We ran RPBE on r²SCAN+rVV10 geometries on individual Nb atom on a free-standing 1H-MoS₂ membrane with a defect cut from its upper face by removing one Mo and three S atoms bonded to it (remark: not checked against measurements; a trap on the path costs more to leave; from below, a trap on the path costs more to leave; leaving the opening costs more) and found that its top-to-bottom penetration barrier (E_b) from the as-landed adsorbed state is 1.43 eV and its penetration barrier from below, relative to the landing site is 0.06 eV. We ran r²SCAN+rVV10 on free-standing monolayer 1H-MoS₂ at 2% biaxial tension with two S vacancies, one in each face and as close as possible, plus one adsorbed Rh atom (remark: not checked against measurements; leaving the opening costs more) and found that its permeation barrier across the sheet, referenced to the landing site is 1.43 eV. We ran HSE06+rVV10 on r²SCAN+rVV10 geometries on one antimony atom on an unsupported, defect-free monolayer of 1H-WS₂ (remark: not checked against measurements; assumes that the spin changes freely) and found that its permeation barrier across the sheet, referenced to the landing site is 7.58 eV. We ran rev-vdW-DF2 on r²SCAN+rVV10 geometries on a single Pt atom on unsupported monolayer hexagonal BN with one B vacancy at 6% equibiaxial tensile strain (remark: not checked against measurements; leaving the opening costs more) and found that its permeation barrier across the sheet, referenced to the landing site is 0.42 eV. When single silver atom on free-standing graphene with a four-atom vacancy centred on one C with its three neighbours, its 6 edge atoms each bonded to one H is calculated with rev-vdW-DF2 on r²SCAN+rVV10 geometries (remark: not checked against measurements), the permeation barrier across the sheet, referenced to the landing site is 0.98 eV. When single palladium adatom on suspended monolayer GaS without defects is calculated with RPBE on r²SCAN+rVV10 geometries (remark: not checked against measurements; a trap on the path costs more to leave), the permeation barrier across the sheet, referenced to the landing site is 0.73 eV. When Mo adatom on a free-standing 1H-MoSe₂ monolayer with a V_Se2 column vacancy (top and bottom Se of the same column missing) is calculated with HSE06+rVV10 on r²SCAN+rVV10 geometries (remark: not checked against measurements; leaving the opening costs more), the permeation barrier across the sheet, referenced to the landing site is 1.62 eV. When Zn adatom on a free-standing 1H-NbS₂ monolayer containing a single top-layer S vacancy is calculated with rev-vdW-DF2 (remark: not checked against measurements; from below, a trap on the path costs more to leave), the top-to-bottom penetration barrier (E_b) from the as-landed adsorbed state is 2.81 eV and the penetration barrier from below, relative to the landing site is 2.19 eV. When one Pd atom on free-standing monolayer 1H-MoTe2 with two Te vacancies, one in each face and as close as they can be is calculated with r²SCAN+rVV10 (remark: not checked against measurements; leaving the opening costs more), the permeation barrier across the sheet, referenced to the landing site is 1.11 eV. We ran r²SCAN+rVV10 on one K atom on free-standing graphene with a 21.8° tilt boundary of pentagons and heptagons (remark: not checked against measurements) and found that its permeation barrier across the sheet, referenced to the landing site is 13.76 eV. When one Ni atom on free-standing monolayer 1H-MoS2 with a vacancy of one Mo and all its six S neighbours is calculated with r²SCAN+rVV10 (remark: not checked against measurements; the empty opening is metastable; the atom falls into the opening, which then holds it; a hop in from further out wasn't calculated; leaving the opening costs more), the permeation barrier across the sheet, referenced to the landing site is 0.00 eV. We ran HSE06+rVV10 on r²SCAN+rVV10 geometries on one Pt atom on free-standing monolayer 1H-WSe2 with two Se vacancies, one in each face and as close as they can be (remark: not checked against measurements; the saddle is unconfirmed; assumes that the spin changes freely; leaving the opening costs more) and found that its permeation barrier across the sheet, referenced to the landing site is 2.12 eV. We ran HSE06+rVV10 on r²SCAN+rVV10 geometries on Al adatom on a free-standing 1H-MoSe₂ monolayer with a V_Se2 column vacancy (top and bottom Se of the same column missing) (remark: not checked against measurements) and found that its permeation barrier across the sheet, referenced to the landing site is 1.27 eV and its trans-sheet penetration energy barrier measured from the deepest adsorption or binding site is 1.49 eV. We ran HSE06+rVV10 on r²SCAN+rVV10 geometries on one Ir atom on free-standing monolayer 1H-MoSe2 with two neighbouring empty Se columns (remark: not checked against measurements; leaving the opening costs more) and found that its permeation barrier across the sheet, referenced to the landing site is 0.64 eV. When single Li atom on free-standing monolayer 1H-MoSe₂ with one Se of the top layer substituted by O is calculated with rev-vdW-DF2 on r²SCAN+rVV10 geometries (remark: not checked against measurements), the top-to-bottom penetration barrier (E_b) from the as-landed adsorbed state is 3.88 eV and the penetration barrier from below, relative to the landing site is 3.34 eV. When W/h-BN free-standing monolayer with a pentagon-heptagon grain boundary, tilt angle 21.8°, homoelemental N-N bonds (one W atom) is calculated with HSE06+rVV10 on r²SCAN+rVV10 geometries (remark: not checked against measurements; a trap on the path costs more to leave; from below, a trap on the path costs more to leave; the highest hop lies on one face, not in the crossing; assumes that the spin changes freely), the top-to-bottom penetration barrier (E_b) from the as-landed adsorbed state is 1.00 eV and the penetration barrier from below, relative to the landing site is 0.98 eV. When one Bi atom on free-standing monolayer h-BN with a four-atom hole (one B and its three neighbours) is calculated with HSE06+rVV10 on r²SCAN+rVV10 geometries (remark: not checked against measurements), the permeation barrier across the sheet, referenced to the landing site is 3.18 eV. We ran HSE06+rVV10 on r²SCAN+rVV10 geometries on lone chromium atom on a free-standing one-layer 1H-WSe₂ membrane with a small pore of two neighbouring missing Se columns (remark: not checked against measurements; assumes that the spin changes freely; leaving the opening costs more) and found that its permeation barrier across the sheet, referenced to the landing site is 1.90 eV. When one In atom on free-standing monolayer 1H-MoSe2 with two Se vacancies, one in each face and as close as they can be is calculated with HSE06+rVV10 on r²SCAN+rVV10 geometries (remark: not checked against measurements; the top is a crossing of two electronic states), the permeation barrier across the sheet, referenced to the landing site is 2.35 eV. When a single bromine atom on a suspended graphene membrane with one six-membered ring removed and the 6 pore-rim atoms replaced by oxygen is calculated with rev-vdW-DF2 on r²SCAN+rVV10 geometries (remark: r2SCAN+rVV10 missed the one such barrier measured; the atom probably desorbs more easily than it passes; partly strain, at r2SCAN+rVV10's lattice constant), the activation energy for crossing the sheet from the site where it lands is 1.40 eV. We ran r²SCAN+rVV10 on one Cu atom on free-standing monolayer h-BN with a divacancy (remark: not checked against measurements; the atom falls into the opening, which then holds it; leaving the opening costs more) and found that its permeation barrier across the sheet, referenced to the landing site is 0.00 eV. We ran rev-vdW-DF2 on r²SCAN+rVV10 geometries on Zr adatom on a free-standing 1H-WS₂ monolayer containing a single top-layer S vacancy (remark: not checked against measurements) and found that its top-to-bottom penetration barrier (E_b) from the as-landed adsorbed state is 7.05 eV and its penetration barrier from below, relative to the landing site is 3.61 eV. We ran r²SCAN+rVV10 on a lone vanadium (V) atom on free-standing monolayer hexagonal BN with a single B vacancy whose 3 surrounding atoms are O-substituted (remark: not checked against measurements; assumes that the spin changes freely) and found that its permeation barrier across the sheet, referenced to the landing site is 1.79 eV. When a single Ru adatom on freestanding graphene with one C vacancy, lattice expanded 2% in both in-plane directions is calculated with r²SCAN+rVV10 (remark: not checked against measurements; leaving the opening costs more), the permeation barrier across the sheet, referenced to the landing site is 3.07 eV.